Simulation summary

Formula; Symmetry; System; Functional; Result
orthorhombic BaIr2Tl5; Immm; 3 GPa; r2SCAN; "maximum distance from Ir to its first-shell neighbors 2.885 Å; volume change -4.891 %"
orthorhombic RuIrNi2Al4; Pmm2; +0.75% biaxial strain parallel to (001); r2SCAN; "maximum distance from Ir to its first-shell neighbors 3.005 Å; relative change in the (001) interplanar spacing -0.555 %"
monoclinic Co3Ir2Si5; C2/m; [100] axis strained uniaxially by +1.6%; r2SCAN; "maximum distance from Ir to its first-shell neighbors 2.827 Å; mean transverse strain ε_trans -0.621 %"
orthorhombic CaIrSn2; Cmcm; -; r2SCAN; maximum distance from Ir to its first-shell neighbors 3.229 Å
orthorhombic Nb5Ir7; Pmm2; [010] axis strained uniaxially by +1.2%; r2SCAN; "maximum distance from Ir to its first-shell neighbors 2.956 Å; mean transverse strain ε_trans -0.334 %"
NiIr5; Cmmm; +2% biaxial strain in the (001) plane; r2SCAN; "maximum distance from Ir to its first-shell neighbors 2.823 Å; relative change in the (001) interplanar spacing -1.952 %"
IrNiPd4; Amm2; -0.75% biaxial strain in the (001) plane; PBEsol; "maximum distance from Ir to its first-shell neighbors 2.724 Å; relative change in the (001) interplanar spacing 0.778 %"
monoclinic Ir7Ni3; C2/m; +2.25% biaxial strain parallel to (001); PBEsol; "maximum distance from Ir to its first-shell neighbors 2.737 Å; relative change in the (001) interplanar spacing -1.738 %"
monoclinic IrPtCo6Si4; Pm; -0.5% biaxial strain parallel to (001); PBEsol; "maximum distance from Ir to its first-shell neighbors 2.713 Å; relative change in the (001) interplanar spacing 0.549 %"
Nb2Ru3IrCo2; Pmm2; at 10 GPa; r2SCAN; "maximum distance from Ir to its first-shell neighbors 2.734 Å; volume change -3.216 %"
orthorhombic IrPtRh4Ni2Al8; Imm2; [001] axis strained uniaxially by -4.5%; r2SCAN; "maximum distance from Ir to its first-shell neighbors 3.184 Å; mean transverse strain ε_trans 2.601 %"
B19 WIr; -; [001] axis strained uniaxially by +1.2%; r2SCAN; "maximum distance from Ir to its first-shell neighbors 2.827 Å; mean transverse strain ε_trans -0.282 %"
IrRhSi2; P21/m; +0.5% biaxial strain in the (010) plane; r2SCAN; "maximum distance from Ir to its first-shell neighbors 3.133 Å; relative change in the (010) interplanar spacing -0.765 %"
V5Ir; Cmmm; -; r2SCAN; maximum distance from Ir to its first-shell neighbors 2.610 Å
orthorhombic K2BaIrO5; Immm; -0.5% biaxial strain parallel to (001); r2SCAN; "maximum distance from Ir to its first-shell neighbors 1.949 Å; relative change in the (001) interplanar spacing 0.252 %"
orthorhombic IrGa2O6; Pnnm; [100] axis strained uniaxially by +2%; r2SCAN; "maximum distance from Ir to its first-shell neighbors 1.953 Å; mean transverse strain ε_trans -0.417 %"
monoclinic CoPd2IrGe8; C2; 6 GPa; r2SCAN; "maximum distance from Ir to its first-shell neighbors 2.722 Å; volume change -3.953 %"
orthorhombic Zn5Ir6Al; Immm; [100] axis strained uniaxially by -1%; r2SCAN; "maximum distance from Ir to its first-shell neighbors 2.618 Å; mean transverse strain ε_trans 0.313 %"
orthorhombic Fe3Ir3Co8; Cmmm; [010] axis strained uniaxially by +3%; PBEsol; "maximum distance from Ir to its first-shell neighbors 2.661 Å; mean transverse strain ε_trans -0.851 %"
IrCo6Ni5; Cmmm; +1.5% uniaxial strain along [001]; r2SCAN; "maximum distance from Ir to its first-shell neighbors 2.587 Å; mean transverse strain ε_trans -0.476 %"
orthorhombic Ir3B2; Imma; [001] axis strained uniaxially by -0.5%; r2SCAN; "maximum distance from Ir to its first-shell neighbors 2.319 Å; mean transverse strain ε_trans 0.139 %"
orthorhombic Ru2Ir3Co; Amm2; [100] axis strained uniaxially by -2%; PBEsol; "maximum distance from Ir to its first-shell neighbors 2.773 Å; mean transverse strain ε_trans 0.558 %"
orthorhombic MgIrSn2; Cmcm; [001] axis strained uniaxially by +1.5%; r2SCAN; "maximum distance from Ir to its first-shell neighbors 2.919 Å; mean transverse strain ε_trans -0.463 %"
LaYIr2Zn; Pmmn; at 1.5 GPa; r2SCAN; "maximum distance from Ir to its first-shell neighbors 3.082 Å; volume change -1.244 %"